DFT (r2SCAN) gives tetragonal Ca4Al6CrO16 (#82) a magnetic moment per atom of 0.00 μ_B/atom.

DFT (r2SCAN) gives triclinic Na2ZrGe2O7 (#2) a magnetic moment per atom of 0.00 μ_B/atom.

r²SCAN+rVV10 gives alpha-LiBi a magnetic moment per atom of 0.00 μ_B/atom.

PBE0 predicts that rhombohedral Zn7NiHf8F48 (#148) (remark: the magnetic order is undecided) has a magnetic moment per atom of 0.03 μ_B/atom.

revTPSS predicts that orthorhombic Ca3Pd4Bi8 (#55) has a magnetic moment per atom of 0.00 μ_B/atom.

r²SCAN+rVV10 predicts that triclinic Hg19As10Br18 (#2) has a magnetic moment per atom of 0.00 μ_B/atom.

r²SCAN+rVV10 gives tetragonal BiIn4Te3 (#139) a magnetic moment per atom of 0.00 μ_B/atom.

HSEsol gives triclinic Ag4Cu4Al8Te15Se (#1) a magnetic moment per atom of 0.00 μ_B/atom.